DFT results

The reaction O-H* + WCl5 → O-WCl4* + HCl (first ligand exchange) on hydroxylated α-cristobalite SiO2(101) with 4.9 single silanols per nm² (1.63 nm² surface cell) was studied in RPBE//r2SCAN+rVV10 (remark: r2SCAN+rVV10 missed its lab check on barriers; a higher saddle may lie on the way; no saddle was found), where its activation barrier (from the start of the path) equals -0.18 eV and its overall barrier (largest rise from any state to a later one, desorption included) equals 0.20 eV.

Within HSE06-D3(BJ)//r2SCAN+rVV10, the reaction SiH3Cl(g) → SiH2Cl* + H* (dissociative adsorption) at the two atoms of one dimer (bare Ge and bare Ge) on otherwise H-terminated Si(001)-(2×1) (2.36 nm² surface cell) (remark: r2SCAN+rVV10 missed its lab check on barriers) is found to have an activation barrier (from the adsorbed state) of 0.38 eV, a transition-state energy (relative to the separated reactants) of -0.10 eV, a reverse barrier of 1.90 eV and an overall barrier (largest rise from any state to a later one) of 0.38 eV.

The reaction CH3* + H* → CH4(g) (recombinative desorption) at two neighbouring top atoms (In-CH3 and Ga-H) on otherwise H-covered GaN(0001) (H on three top atoms in four, 1.05 nm² cell) was studied in HSE06-D3(BJ)//r2SCAN+rVV10 (remark: r2SCAN+rVV10 missed its lab check on barriers), where its activation barrier equals 2.70 eV and its reverse barrier (from the adsorbed products) equals 1.71 eV.

Within RPBE//r2SCAN+rVV10, the reaction PH3(g) → PH2* + H* (dissociative adsorption) at two neighbouring rebonded atoms at a step's foot (bare Si and bare Si) on otherwise hydrogen-covered silicon (001)-(2×1) surface with SB steps in the rebonded configuration (4.73 nm² surface cell) (remark: r2SCAN+rVV10 missed its lab check on barriers) is found to have an activation barrier (from the adsorbed state) of 0.06 eV, a transition-state energy (relative to the separated reactants) of -0.57 eV and a reverse barrier of 1.60 eV.

Within rev-vdW-DF2//r2SCAN+rVV10, the reaction SiMe3(NMe2) → SiMe3* + NMe2* (dissociative adsorption) on clean (0001) surface of the α polymorph of Al2O3 (1.37 nm² surface cell) (remark: r2SCAN+rVV10 missed its lab check on barriers) is found to have an activation barrier (from the adsorbed state) of 1.72 eV, a transition-state energy (relative to the separated reactants) of -0.42 eV and a reverse barrier of 0.73 eV.

Within rev-vdW-DF2//r2SCAN+rVV10, the etch step *AlCl2 + *Cl → AlCl3(g) (the Al is an adatom, and takes Cl from the terrace) on Al(111) with 0.9 Cl per nm² on its terrace (1.10 nm² cell) (remark: not checked against measurements) is found to have an activation barrier of 0.07 eV, a reverse barrier (from the adsorbed products) of 0.33 eV and an overall barrier (largest rise from any state to a later one, desorption included) of 1.22 eV.

The reaction BuSH → SBu* + H* (by S-H scission, on the surface's metal atoms; BuSH = butanethiol) on Mo(110), with half a layer of O in threefold hollows (2×1) (1.12 nm² cell) was studied in r2SCAN+rVV10 (remark: this method missed its lab check on barriers), where its activation barrier (from the adsorbed state) equals 0.36 eV and its transition-state energy (relative to the separated reactants) equals -1.09 eV.

The reaction Si-N + NH3 → Si-NH2 + H-N of one molecule with one Si-N bond in hydrogenated amorphous silicon carbon nitride (SiCN:H) with 21 at.% H (model composition Si46N32C26H28) (mean of representative bonds, n = 3) was studied in rev-vdW-DF2 on r2SCAN+rVV10 geometries (remark: barely checked against measurements; the glass is a bond-switching model; this glass's gap and easiest reactions may be those of defects; probably about 0.2 eV too low, to judge by coupled cluster on molecules; many such bonds gave no path; at some sites the attacked bond doesn't fully break; at some sites the search may have missed a lower form; at some sites a higher saddle may lie on the way; at some sites it includes the molecule's move from another atom, where it may react more easily), where its activation barrier (from the molecule's lowest state beside the bond) equals 2.06 eV.

The reaction PH3(g) + H* → PH2* + H2(g) (exchange with a surface group; the two bonds swap partners) at a surface Ge atom on H-covered Ge(001)-2×1 (2.56 nm² cell) was studied in ωB97M-V//r2SCAN+rVV10 with a CCSD(T) cluster correction (remark: not checked against measurements), where its activation barrier (from the adsorbed state) equals 2.57 eV, its transition-state energy (relative to the separated reactants) equals 2.27 eV, its reverse barrier (from the adsorbed products) equals 2.60 eV and its overall barrier (largest rise from any state to a later one, desorption included) equals 2.57 eV.

Within ωB97M-V//r2SCAN+rVV10, the reaction N-H* + W(NtBu)2(NMe2)2 → N-W(NtBu)2(NMe2)* + HNMe2 (first ligand exchange) on β-Si3N4(0001) with 6.0 surface NH2 and 6.0 surface NH species per square nanometre (1.50 nm² surface cell) (remark: r2SCAN+rVV10 missed its lab check on barriers) is found to have an activation barrier (from the adsorbed state) of 1.00 eV, a transition-state energy (relative to the separated reactants) of 0.10 eV, a reverse barrier (from the adsorbed products) of 0.84 eV and an overall barrier (largest rise from any state to a later one, desorption included) of 1.00 eV.

Within r2SCAN+rVV10, the reaction N-H* + Hf(NEtMe)4 → N-Hf(NEtMe)3* + HNEtMe (Hf(NEtMe)4 = tetrakis(ethylmethylamido)hafnium) on AlN(0001), with NH2 on three in four of the top Al atoms and NH3 on the rest (1.00 nm² cell) (remark: this method missed its lab check on barriers; crowded by its periodic images; the polar slab has an unscreened field) is found to have an activation barrier (from the adsorbed state) of 0.96 eV and a transition-state energy (relative to the separated reactants) of -0.04 eV.

Within ωB97M-V//r2SCAN+rVV10, the etch step *HfF4 + *O + HF(g) + H2O(g) → *HfF4-F + *O-H + H2O(g) (HF splitting its H-F bond over HfF4 and O, with H2O as the proton's relay) on fluorinated monoclinic HfO2(-111), with 18.3 F per nm² (at a site where one Hf atom starts bonded to O at 1.96, O at 1.98, O at 2.22, F at 2.01, F at 2.05, F at 2.14, F at 2.34 Å, 1.31 nm² cell) (remark: not checked against measurements; a barrierless path may exist; a better way to the gas may need less; a higher saddle may lie on the way; a lower path may exist; no saddle was found; other bonds change too; the surface is metastable, as it has a lower form) is found to have an activation barrier (from the start of the path) of 2.46 eV.

The reaction SiH(NMe2)3 → SiH(NMe2)2* + NMe2* (dissociative adsorption) on bare TiN(100) facet (1.16 nm² surface cell) was studied in rev-vdW-DF2//r2SCAN+rVV10 (remark: r2SCAN+rVV10 missed its lab check on barriers; its electronic state is in doubt), where its activation barrier (from the adsorbed state) equals 0.21 eV, its transition-state energy (relative to the separated reactants) equals -0.84 eV, its reverse barrier equals 0.05 eV and its overall barrier (largest rise from any state to a later one) equals 0.21 eV.

The reaction C2H2(g) → C2H2* (addition to dangling bonds; one C atom bonds to each site) at two neighbouring atoms of a step's edge (bare C and bare C) on stepped 4H-SiC(0001) surface with bilayer steps, H-terminated except at the reaction site (2.62 nm² surface cell) was studied in r2SCAN+rVV10 (remark: this method missed its lab check on barriers; a spin crossing wasn't calculated), where its activation barrier (from the adsorbed state) equals 0.32 eV, its transition-state energy (relative to the separated reactants) equals 0.12 eV, its reverse barrier equals 4.09 eV and its overall barrier (largest rise from any state to a later one) equals 0.32 eV.

The etch step Cl2(g) → Cl (on 1 O and 1 Ti) + Cl (on 1 Ti) (Cl2 breaking its Cl-Cl bond) on bare tetragonal SrTiO3(001), TiO2-ended (1.21 nm² cell) was studied in HSE06-D3(BJ)//r2SCAN+rVV10 (remark: not checked against measurements; a lower path may exist), where its activation barrier (from the adsorbed state) equals 0.38 eV, its transition-state energy (relative to the separated reactants) equals -0.23 eV and its reverse barrier equals 1.04 eV.

The etch step CHF3(g) → CHF2 (on 1 Au) + F (on 2 Au) (CHF3 breaking its C-F bond) on bare Au(111) surface (1.16 nm² surface cell) was studied in r2SCAN+rVV10 (remark: not checked against measurements; a structure isn't fully relaxed), where its activation barrier (from the adsorbed state) equals 2.54 eV, its transition-state energy (relative to the separated reactants) equals 2.31 eV, its reverse barrier equals 1.09 eV and its overall barrier (largest rise from any state to a later one) equals 2.54 eV.

Within ωB97M-V//r2SCAN+rVV10, the reaction Ru(tmm)(CO)3 → RuC7H6O3* (in which its C bonds to the surface's O; Ru(tmm)(CO)3 = tricarbonyl(trimethylenemethane)ruthenium) on hydroxylated m-ZrO2(-111), bridging OH coverage 4.5 nm⁻² (1.33 nm² supercell) (remark: r2SCAN+rVV10 missed its lab check on barriers) is found to have an activation barrier (from the adsorbed state) of 0.97 eV and a transition-state energy (relative to the separated reactants) of 0.15 eV.

The reaction FC6H4NH2 → C6H5FN* + H* (by N-H scission) on bare W(110) surface (1.13 nm² supercell) was studied in optB88-vdW//r2SCAN+rVV10 (remark: r2SCAN+rVV10 missed its lab check on barriers), where its activation barrier (from the adsorbed state) equals 0.92 eV and its transition-state energy (relative to the separated reactants) equals -1.86 eV.

The reaction Si-Si + H2 → Si-H + H-Si of one molecule with one Si-Si bond in a-Si:H with C_H = 10 at.% (simulation cell: H12Si108) (at a 2.33 Å bond chosen as representative, where the Si under attack is bound to 4 Si and the departing Si to 4 Si, the latter's back bonds at 89°, 111° and 134° to the bond) was studied in r2SCAN+rVV10 (remark: barely checked against measurements; a learned potential made the glass; other bonds change too; probably about 0.2 eV too low, to judge by coupled cluster on molecules), where its activation barrier (from the molecule's lowest state beside the bond) equals 1.89 eV.